DFT results

With r2SCAN with semicore states, we obtain for a Ga atom (bonded to 5 O at 1.83 to 2.03 Å) in melt-quenched amorphous InGaZnO4 (quench rate 270 K/ps) (pristine structure from quench run 1) (remark: such values missed their lab check; a learned potential made the glass) a ⁷¹Ga quadrupolar coupling constant C_Q of -10.7 MHz.
With r2SCAN with semicore states, we obtain for a Ga atom (bonded to 4 O at 1.83 to 1.89 Å) (the higher in coupling of 2 such) in amorphous In-Ga-Zn oxide (In:Ga:Zn = 1:2:1) (defect-free, quenched sample 2) (remark: such values missed their lab check; a learned potential made the glass) a ⁷¹Ga quadrupolar coupling constant C_Q of 20.8 MHz.
With r²SCAN, we obtain for a Ga atom (bonded to 5 O; 3.31 Å from the defect) at interstitial H (charge -1; as H on metal; nearest metals Ga at 1.5 Å, Ga at 2.1 Å, In at 2.8 Å, Ga at 2.8 Å and In at 2.9 Å) in amorphous In-Ga oxide (In:Ga = 1:2) (remark: such values missed their lab check; a learned potential made the glass; usually not the lowest form at this charge; the sign means little, as η is near 1) a ⁷¹Ga quadrupolar coupling constant C_Q of 10.6 MHz and a η (EFG) of 0.96.
With r²SCAN, we obtain for a Ga atom (bonded to 5 O; 3.79 Å from the defect) at interstitial H (charge -1; as H on metal; nearest metals Ga at 1.5 Å, Ga at 2.9 Å, Ga at 2.9 Å, Ga at 3.0 Å and Ga at 3.3 Å) in a-Ga2O3 (remark: such values missed their lab check; a learned potential made the glass; usually not the lowest form at this charge; the sign means little, as η is near 1) a ⁷¹Ga quadrupolar coupling constant C_Q of 6.4 MHz and a η (EFG) of 0.91.
Calculations on a Ga atom (bonded to 4 O at 1.82 to 1.93 Å) in amorphous Ga-Zn mixed oxide with a molar Ga-to-Zn ratio of 5:1 (pristine structure from quench run 1) with LAK on r2SCAN geometries (remark: such values missed their lab check; a learned potential made the glass) yield a ⁷¹Ga quadrupolar coupling constant C_Q of 26.4 MHz.
Calculations on a Ga atom (bonded to 4 O; 2.42 Å from the defect) at interstitial H (charge -1; as a hydroxyl; nearest metals Ga at 2.4 Å, Ga at 2.5 Å, In at 2.7 Å, Ga at 2.8 Å and In at 3.0 Å) in amorphous In-Ga mixed oxide with a molar In-to-Ga ratio of 3:1 with LAK on r2SCAN geometries (remark: such values missed their lab check; a learned potential made the glass; it may ionize in a larger cell; metals trap two of the electrons, and in HSE06 such forms are almost never as stable as charge +1; includes a lasting rearrangement of the glass) yield a ⁷¹Ga quadrupolar coupling constant C_Q of 14.6 MHz.
With LAK on r2SCAN geometries, we obtain for a Ga atom (bonded to 4 O at 1.83 to 1.86 Å) in amorphous Ga-Zn oxide (Ga:Zn = 2:1) (defect-free, quenched sample 1) (remark: such values missed their lab check; a learned potential made the glass) a ⁷¹Ga quadrupolar coupling constant C_Q of -9.5 MHz.
With r²SCAN, we obtain for a Ga atom (bonded to 4 O at 1.80 to 1.89 Å) (the higher in coupling of 2 such) in amorphous In-Ga-Zn oxide (In:Ga:Zn = 2:2:1) (defect-free, quenched sample 4) (remark: such values missed their lab check; a learned potential made the glass) a ⁷¹Ga quadrupolar coupling constant C_Q of -16.6 MHz and a η (EFG) of 0.58.
With r²SCAN, we obtain for a Ga atom (bonded to 4 O; 2.57 Å from the defect) at an O vacancy (charge +2; the missing O was bonded to 1 In and 2 Ga; nearest metals In at 2.1 Å, Ga at 2.6 Å, Ga at 2.7 Å, Zn at 3.2 Å and In at 3.3 Å) in non-crystalline In–Ga–Zn oxide with [In]:[Ga]:[Zn] = 2:1:1 (remark: such values missed their lab check; a learned potential made the glass; the sign means little, as η is near 1) a ⁷¹Ga quadrupolar coupling constant C_Q of 18.1 MHz and a η (EFG) of 0.91.
With r²SCAN, we obtain for a Ga atom (bonded to 4 O; 3.15 Å from the defect) at interstitial H (charge +1; as a hydroxyl; nearest metals Ga at 2.4 Å, Ga at 2.7 Å, In at 2.8 Å, Ga at 3.1 Å and Ga at 3.4 Å) in non-crystalline In–Ga–Zn oxide with [In]:[Ga]:[Zn] = 3:2:1 (remark: such values missed their lab check; a learned potential made the glass) a ⁷¹Ga quadrupolar coupling constant C_Q of 12.1 MHz and a η (EFG) of 0.46.
Calculations on a Ga atom (bonded to 4 O; 3.38 Å from the defect) at interstitial H (charge +1; as a hydroxyl; nearest metals Ga at 2.3 Å, Zn at 2.4 Å, Ga at 3.3 Å, Zn at 3.3 Å and Zn at 3.4 Å) in non-crystalline In–Ga–Zn oxide with [In]:[Ga]:[Zn] = 1:3:2 with HSE06 on r2SCAN geometries (remark: such values missed their lab check; a learned potential made the glass) yield a ⁷¹Ga quadrupolar coupling constant C_Q of 7.6 MHz.
With LAK on r2SCAN geometries, we obtain for a Ga atom (bonded to 5 O at 1.84 to 2.29 Å) in non-crystalline In–Ga–Zn oxide with [In]:[Ga]:[Zn] = 1:1:2 (pristine structure from quench run 1) (remark: such values missed their lab check; a learned potential made the glass) a ⁷¹Ga quadrupolar coupling constant C_Q of 23.4 MHz.
Calculations on a Ga atom (bonded to 4 O; 2.76 Å from the defect) at interstitial H (charge -1; as a hydroxyl; nearest metals Ga at 2.4 Å, Zn at 2.4 Å, Ga at 2.7 Å, Ga at 2.8 Å and Ga at 2.8 Å) in amorphous Ga-Zn oxide (Ga:Zn = 1:1) with r²SCAN (remark: such values missed their lab check; a learned potential made the glass; metals trap two of the electrons, and in HSE06 such forms are almost never as stable as charge +1; includes a lasting rearrangement of the glass) yield a ⁷¹Ga quadrupolar coupling constant C_Q of 16.4 MHz and a η (EFG) of 0.84.